DFT results

* NH$_2$/NH-terminated amorphous Si$_3$N$_4$ (4.3 NH$_2$/nm², 4.3 NH/nm²), reaction [C2H3O2]* + Ru(tmm)(CO)3 → [C2H3O2]Ru(tmm)(CO)2* + CO (Ru(tmm)(CO)3 = tricarbonyl(trimethylenemethane)ruthenium) at a full inhibitor layer of acetic acid (bound by AcOH + NH2* → C2H3O2* + NH3; 4.3 per nm²), less one molecule per cell,, lateral cell area 1.16 nm², under 10 Pa of gas: transition-state theory on ωB97M-V//r²SCAN+rVV10 (remark: not checked against measurements; an unconfirmed saddle; its edge-sharing tetrahedra may be unusually reactive; one patch of a glass that a learned potential made; the slab has a lower form; with estimated vibrations) lg(r$_{net}$ / s⁻¹) per site, competing pathways excluded, T = 150 °C -11.4, lg(r$_{net}$ / s⁻¹) per site, competing pathways excluded, T = 250 °C -9.3, lg(r$_{net}$ / s⁻¹) per site, competing pathways excluded, T = 350 °C -7.8
* pristine (100) surface of TiN, reaction [C5H4N]* + Ru(EtCp)(dmpd) → dmpd* + [C5H4N]Ru(EtCp)* (Ru(EtCp)(dmpd) = (2,4-dimethylpentadienyl)(ethylcyclopentadienyl)ruthenium) at a full inhibitor layer of pyridine (bound by pyridine → C5H4N* + ½ H2; 4.5 per nm²), less one molecule per cell,, lateral cell area 1.78 nm², under 10 Pa of gas: transition-state theory on optB88-vdW//r²SCAN+rVV10 (remark: not checked against measurements; a structure isn't fully relaxed; from a constrained structure, not a true saddle; its electronic state is in doubt; the final products' energy is unknown; with estimated vibrations) lg(r$_{net}$ / s⁻¹) per site, competing pathways excluded, T = 150 °C -72.2, lg(r$_{net}$ / s⁻¹) per site, competing pathways excluded, T = 250 °C -58.7, lg(r$_{net}$ / s⁻¹) per site, competing pathways excluded, T = 350 °C -49.5
* clean Cu(111) surface, reaction Ru(EtCp)(dmpd) → Ru(dmpd)* + EtCp* (Ru(EtCp)(dmpd) = (2,4-dimethylpentadienyl)(ethylcyclopentadienyl)ruthenium), lateral cell area 0.88 nm², under 10 Pa of gas: transition-state theory on optB88-vdW//r²SCAN+rVV10 (remark: r2SCAN+rVV10 missed its lab check on sticking probabilities; crowded by its periodic images; the product can fall back, so it assumes a further step that takes 1 s; the saddle covers only part of the step; with estimated vibrations) lg(r$_{net}$ / s⁻¹) per site, competing pathways excluded, T = 150 °C -7.8, lg(r$_{net}$ / s⁻¹) per site, competing pathways excluded, T = 250 °C -8.9, lg(r$_{net}$ / s⁻¹) per site, competing pathways excluded, T = 350 °C -9.7, lg(r$_{net}$ / s⁻¹) per site, competing pathways excluded, T = 450 °C -10.4
* amorphous Al2O3 with 7.2 OH per nm², reaction Mo(CO)6 → Mo(CO)5* + CO at a full inhibitor layer of benzenethiol (bound by PhSH + OH* → C6H5S* + H2O; 2.7 per nm²), less one molecule per cell,, 1.11 nm² cell, gas at 10 Pa: transition-state theory on HSE06-D3(BJ)//r²SCAN+rVV10 (remark: not checked against measurements; one patch of a glass that a learned potential made; the slab has a lower form; with estimated vibrations) lg(r$_{net}$ / s⁻¹) per site, competing pathways excluded, T = 150 °C -11.8, lg(r$_{net}$ / s⁻¹) per site, competing pathways excluded, T = 250 °C -9.7, lg(r$_{net}$ / s⁻¹) per site, competing pathways excluded, T = 350 °C -8.2
* amorphous SiO2 with 4.1 OH per nm², reaction [C2H2N3]* + MoO2Cl2 → Cl* + [C2H2N3]MoO2Cl at a full inhibitor layer of 1,2,4-triazole (bound by triazole + OH* → C2H2N3* + H2O; 3.4 per nm²), 1.45 nm² cell, gas at 10 Pa: transition-state theory on rev-vdW-DF2//r²SCAN+rVV10 (remark: not checked against measurements; from a constrained structure, not a true saddle; one patch of a glass that a learned potential made; the slab has a lower form; with estimated vibrations) lg(r$_{net}$ / s⁻¹) per site, competing pathways excluded, T = 250 °C -9.0, lg(r$_{net}$ / s⁻¹) per site, competing pathways excluded, T = 400 °C -7.0, lg(r$_{net}$ / s⁻¹) per site, competing pathways excluded, T = 550 °C -5.7
* clean Ru(0001) surface, reaction [C5H14NSi]* + Hf(OtBu)4 → OtBu* + [C5H14NSi]Hf(OtBu)3* (Hf(OtBu)4 = tetrakis(tert-butoxo)hafnium) at a full inhibitor layer of (dimethylamino)trimethylsilane (bound by SiMe3(NMe2) → SiC5H14N* + ½ H2; 1.9 per nm²), lateral cell area 1.57 nm², under 10 Pa of gas: transition-state theory on rev-vdW-DF2//r²SCAN+rVV10 (remark: not checked against measurements; a structure isn't fully relaxed; from a constrained structure, not a true saddle; the final products' energy is unknown; with estimated vibrations) lg(r$_{net}$ / s⁻¹) per site, competing pathways excluded, T = 150 °C -32.4, lg(r$_{net}$ / s⁻¹) per site, competing pathways excluded, T = 250 °C -27.3, lg(r$_{net}$ / s⁻¹) per site, competing pathways excluded, T = 350 °C -23.7
* amorphous HfO$_2$ with 6.7×10¹⁴ OH/cm², reaction HfCl4 → HfCl3* + Cl* at a full inhibitor layer of 3-hexyne (bound by hexyne + H* → C6H11*; 2.5 per nm²), lateral cell area 1.19 nm², under 10 Pa of gas: transition-state theory on HSE06-D3(BJ)//r²SCAN+rVV10 (remark: not checked against measurements; a lower path may exist; from a constrained structure, not a true saddle; includes a rearrangement of the surface; one patch of a glass that a learned potential made; the product can fall back, so it assumes a further step that takes 1 s; the top may be a constrained point on the way into the layer; with estimated vibrations) lg(r$_{net}$ / s⁻¹) per site, competing pathways excluded, T = 150 °C -5.9, lg(r$_{net}$ / s⁻¹) per site, competing pathways excluded, T = 250 °C -3.3, lg(r$_{net}$ / s⁻¹) per site, competing pathways excluded, T = 350 °C -3.5
* clean W(110) surface, reaction Hf(MeCp)2Me(OMe) → Hf(MeCp)2(OMe)* + Me* (Hf(MeCp)2Me(OMe) = methoxo(methyl)bis(methylcyclopentadienyl)hafnium) at a full inhibitor layer of (dimethylamino)trimethylsilane (bound by SiMe3(NMe2) → SiC5H14N* + ½ H2; 2.0 per nm²), less one molecule per cell,, lateral cell area 1.48 nm², under 10 Pa of gas: transition-state theory on rev-vdW-DF2//r²SCAN+rVV10 (remark: not checked against measurements; from a constrained structure, not a true saddle; the product can fall back, so it assumes a further step that takes 1 s; with estimated vibrations) lg(r$_{net}$ / s⁻¹) per site, competing pathways excluded, T = 150 °C 1.3, lg(r$_{net}$ / s⁻¹) per site, competing pathways excluded, T = 250 °C 0.1, lg(r$_{net}$ / s⁻¹) per site, competing pathways excluded, T = 350 °C -2.6
* clean Mo(110) surface, reaction [C2H5O]* + Hf(NMe2)4 → NMe2* + [C2H5O]Hf(NMe2)3 (Hf(NMe2)4 = tetrakis(dimethylamido)hafnium) at a full inhibitor layer of ethanol (bound by EtOH → C2H5O* + ½ H2; 5.9 per nm²), lateral cell area 1.54 nm², under 10 Pa of gas: transition-state theory on optB88-vdW//r²SCAN+rVV10 (remark: not checked against measurements; an unconfirmed saddle; the separated products may be too high; with estimated vibrations) lg(r$_{net}$ / s⁻¹) per site, competing pathways excluded, T = 150 °C -25.7, lg(r$_{net}$ / s⁻¹) per site, competing pathways excluded, T = 250 °C -22.0, lg(r$_{net}$ / s⁻¹) per site, competing pathways excluded, T = 350 °C -19.4
* amorphous TiO2 with 4.1 OH per nm², carrying the product of O-H* + Ru(tmm)(CO)3 → O-Ru(CO)3(tmm·H)*, reaction Ru(CO)3(tmm·H)* + H2 → Ru(CO)2(tmm·H)(H2)* + CO, 1.46 nm² cell, gas at 10 Pa: transition-state theory on optB88-vdW//r²SCAN+rVV10 (remark: not checked against measurements; a lower path may exist; one patch of a glass that a learned potential made; with estimated vibrations) lg(r$_{net}$ / s⁻¹) per site, competing pathways excluded, T = 150 °C -14.3, lg(r$_{net}$ / s⁻¹) per site, competing pathways excluded, T = 250 °C -10.9, lg(r$_{net}$ / s⁻¹) per site, competing pathways excluded, T = 350 °C -8.6, lg(r$_{net}$ / s⁻¹) per site, competing pathways excluded, T = 450 °C -7.0
* amorphous WO$_3$ with an OH density of 4.1 nm⁻², as a model of native W oxide, reaction BuPO3H2 → O2P(OH)Bu* + H* (by O-H scission; BuPO3H2 = butylphosphonic acid), lateral cell area 1.46 nm², under 10 Pa of gas: transition-state theory on ωB97M-V//r²SCAN+rVV10 (remark: r2SCAN+rVV10 missed its lab check on sticking probabilities; a lower path may exist; one patch of a glass that a learned potential made; the product can fall back, so it assumes a further step that takes 1 s; the product is barely a minimum; with estimated vibrations) lg(r$_{net}$ / s⁻¹) per site, competing pathways excluded, T = 150 °C -7.4, lg(r$_{net}$ / s⁻¹) per site, competing pathways excluded, T = 250 °C -6.9, lg(r$_{net}$ / s⁻¹) per site, competing pathways excluded, T = 350 °C -8.4, lg(r$_{net}$ / s⁻¹) per site, competing pathways excluded, T = 450 °C -9.6
* AlN(0001), with NH2 on three in four of the top Al atoms and NH3 on the rest, reaction N-H* + Ru(EtCp)(NC4H4) → N-Ru(EtCp)* + pyrrole (Ru(EtCp)(NC4H4) = (ethylcyclopentadienyl)(pyrrolyl)ruthenium), 1.00 nm² cell, gas at 10 Pa: transition-state theory on HSE06-D3(BJ)//r²SCAN+rVV10 (remark: r2SCAN+rVV10 missed its lab check on sticking probabilities; a higher saddle may lie on the way; other bonds change too; the polar slab has an unscreened field) lg(r$_{net}$ / s⁻¹) per site, competing pathways excluded, T = 150 °C -19.1, lg(r$_{net}$ / s⁻¹) per site, competing pathways excluded, T = 250 °C -15.5, lg(r$_{net}$ / s⁻¹) per site, competing pathways excluded, T = 350 °C -13.0, lg(r$_{net}$ / s⁻¹) per site, competing pathways excluded, T = 450 °C -11.2
* hydroxylated m-ZrO$_2$($\bar{1}$11), bridging OH coverage 4.5 nm⁻², reaction O-H* + Hf(NEtMe)4 → O-Hf(NEtMe)3* + HNEtMe (Hf(NEtMe)4 = tetrakis(ethylmethylamido)hafnium), lateral cell area 1.33 nm², under 10 Pa of gas: transition-state theory on ωB97M-V//r²SCAN+rVV10 (remark: r2SCAN+rVV10 missed its lab check on sticking probabilities; includes a rearrangement of the surface; with estimated vibrations) lg(r$_{net}$ / s⁻¹) per site, competing pathways excluded, T = 150 °C 4.1, lg(r$_{net}$ / s⁻¹) per site, competing pathways excluded, T = 250 °C 4.1, lg(r$_{net}$ / s⁻¹) per site, competing pathways excluded, T = 350 °C 4.0, lg(r$_{net}$ / s⁻¹) per site, competing pathways excluded, T = 450 °C 4.0